First-principles data

crystal; space group; theory; result
Sc5Pt4Al; P4/mmm, No. 123; DFT-r2SCAN; "Vzz at the Al nucleus -0.14 ×10²¹ V/m²; (Vxx − Vyy)/Vzz at the Al site 0.00; magnitude of the Al quadrupole coupling constant 0.504 MHz; highest nuclear quadrupole resonance frequency of aluminum 0.151 MHz"
ScMg2Ru; Immm, No. 71; DFT-r2SCAN; "Vzz at the Sc nucleus 4.65 ×10²¹ V/m²; (Vxx − Vyy)/Vzz at the Sc site 0.79; magnitude of the Sc quadrupole coupling constant 24.7 MHz; highest nuclear quadrupole resonance frequency of scandium 4.95 MHz; Vzz at the Mg nucleus 1.23 ×10²¹ V/m²; (Vxx − Vyy)/Vzz at the Mg site 0.72"
CaPt3Sn2; P6/mmm; DFT-r2SCAN; "Vzz at the Sn nucleus -16.6 ×10²¹ V/m²; (Vxx − Vyy)/Vzz at the Sn site 0.00"
SrYNi2In4; Amm2; DFT-r2SCAN; "Vzz at the Sr nucleus 3.59 ×10²¹ V/m²; (Vxx − Vyy)/Vzz at the Sr site 0.75; magnitude of the Sr quadrupole coupling constant 26.5 MHz; highest nuclear quadrupole resonance frequency of strontium 4.21 MHz; Vzz at the Y nucleus 6.60 ×10²¹ V/m²; (Vxx − Vyy)/Vzz at the Y site 0.95"
Cs2RbBi2Br9; P321, No. 150; r²SCAN+rVV10; "Vzz at the Cs nucleus 1.24 ×10²¹ V/m²; (Vxx − Vyy)/Vzz at the Cs site 0.00; magnitude of the Cs quadrupole coupling constant 0.103 MHz; highest nuclear quadrupole resonance frequency of cesium 0.022 MHz; Vzz at the Rb nucleus 0.73 ×10²¹ V/m²; (Vxx − Vyy)/Vzz at the Rb site 0.00"
Mg2NiZn3; R-3m, No. 166; DFT-r2SCAN; "Vzz at the Mg nucleus 0.35 ×10²¹ V/m²; (Vxx − Vyy)/Vzz at the Mg site 0.00; magnitude of the Mg quadrupole coupling constant 1.68 MHz; highest nuclear quadrupole resonance frequency of magnesium 0.504 MHz; Vzz at the Zn nucleus -6.05 ×10²¹ V/m²; (Vxx − Vyy)/Vzz at the Zn site 0.22"
YScSe3; Cmcm; DFT-r2SCAN; "Vzz at the Y nucleus 4.25 ×10²¹ V/m²; (Vxx − Vyy)/Vzz at the Y site 0.97; Vzz at the Sc nucleus -1.43 ×10²¹ V/m²; (Vxx − Vyy)/Vzz at the Sc site 0.11; magnitude of the Sc quadrupole coupling constant 7.58 MHz; highest nuclear quadrupole resonance frequency of scandium 1.62 MHz"
Sc2S2IBr; Pmm2; r²SCAN+rVV10; "Vzz at the I nucleus -15.4 ×10²¹ V/m²; (Vxx − Vyy)/Vzz at the I site 0.13; magnitude of the I quadrupole coupling constant 256 MHz; highest nuclear quadrupole resonance frequency of iodine 76.7 MHz; Vzz at the Br nucleus -10.5 ×10²¹ V/m²; (Vxx − Vyy)/Vzz at the Br site 0.47"
K3CuSn4; Pmmn, No. 59; DFT-r2SCAN; "Vzz at the Cu nucleus -6.78 ×10²¹ V/m²; (Vxx − Vyy)/Vzz at the Cu site 0.21; magnitude of the Cu quadrupole coupling constant 36.0 MHz; highest nuclear quadrupole resonance frequency of copper 18.2 MHz"
VTe4At; P-1, No. 2; r²SCAN+rVV10; "Vzz at the V nucleus 2.56 ×10²¹ V/m²; (Vxx − Vyy)/Vzz at the V site 0.66; magnitude of the V quadrupole coupling constant 3.21 MHz; highest nuclear quadrupole resonance frequency of vanadium 0.657 MHz; Vzz at the At nucleus -64.6 ×10²¹ V/m²; (Vxx − Vyy)/Vzz at the At site 0.10"
LaAuGaAl2; Imm2, No. 44; DFT-r2SCAN; "Vzz at the La nucleus 6.93 ×10²¹ V/m²; (Vxx − Vyy)/Vzz at the La site 0.06; magnitude of the La quadrupole coupling constant 34.5 MHz; highest nuclear quadrupole resonance frequency of lanthanum 7.40 MHz; Vzz at the Ga nucleus -5.25 ×10²¹ V/m²; (Vxx − Vyy)/Vzz at the Ga site 0.86"
Ca2AlGe3; Pnma, No. 62; DFT-r2SCAN; "Vzz at the Al nucleus 1.31 ×10²¹ V/m²; (Vxx − Vyy)/Vzz at the Al site 0.08; magnitude of the Al quadrupole coupling constant 4.63 MHz; highest nuclear quadrupole resonance frequency of aluminum 1.39 MHz"
Sc2GeS; R-3m, No. 166; DFT-r2SCAN; "Vzz at the Sc nucleus 0.16 ×10²¹ V/m²; (Vxx − Vyy)/Vzz at the Sc site 0.00; magnitude of the Sc quadrupole coupling constant 0.856 MHz; highest nuclear quadrupole resonance frequency of scandium 0.183 MHz; Vzz at the Ge nucleus -2.78 ×10²¹ V/m²; (Vxx − Vyy)/Vzz at the Ge site 0.00"
KAgRe2O8; C2/m, No. 12; DFT-r2SCAN; "Vzz at the K nucleus -2.18 ×10²¹ V/m²; (Vxx − Vyy)/Vzz at the K site 0.54; magnitude of the K quadrupole coupling constant 3.17 MHz; highest nuclear quadrupole resonance frequency of potassium 1.66 MHz; Vzz at the Ag nucleus 7.32 ×10²¹ V/m²; (Vxx − Vyy)/Vzz at the Ag site 0.99"
CoBO3; R-3c; r²SCAN+U; "Vzz at the Co nucleus 0.47 ×10²¹ V/m²; (Vxx − Vyy)/Vzz at the Co site 0.00; magnitude of the Co quadrupole coupling constant 4.82 MHz; highest nuclear quadrupole resonance frequency of cobalt 1.03 MHz; Vzz at the B nucleus 2.81 ×10²¹ V/m²; (Vxx − Vyy)/Vzz at the B site 0.00"
LiPdRhF6; P-31c, No. 163; DFT-r2SCAN; "Vzz at the F nucleus 14.9 ×10²¹ V/m²; (Vxx − Vyy)/Vzz at the F site 0.60"